Computed values

With HSE06, we obtain for Os on Hf's site in monoclinic HfO2 (P21/c) (charge 0, spin 1, about C1 symmetry, nucleus: O with 1 Os at 1.98 Å and 2 Hf at 2.07 to 2.09 Å, 1.98 Å from the atom with the most spin) a ¹⁷O principal hyperfine coupling constant (smallest in magnitude) of 0.43 MHz, a principal component of A(¹⁷O) with the second-largest magnitude of 3.33 MHz, a ¹⁷O A-tensor eigenvalue of largest magnitude of -10.2 MHz and a core correction A1c to the ¹⁷O Fermi-contact hyperfine coupling of 1.98 MHz.

With HSE06, we obtain for a complex of a Cl-for-O substitution and an Y-for-Zr substitution (Cl_O–Y_Zr) in monoclinic zirconia (P2₁/c) (charge -1, spin 1/2, on the O site with 3 Zr at a mean 2.09 Å, about C1 symmetry, nucleus: O with 4 Zr at 2.12 to 2.34 Å, 2.12 Å from the atom with the most spin) a ¹⁷O principal hyperfine coupling constant (smallest in magnitude) of 6.85 MHz, a principal component of A(¹⁷O) with the second-largest magnitude of 9.90 MHz, a ¹⁷O A-tensor eigenvalue of largest magnitude of -10.6 MHz and a core correction A1c to the ¹⁷O Fermi-contact hyperfine coupling of 2.58 MHz.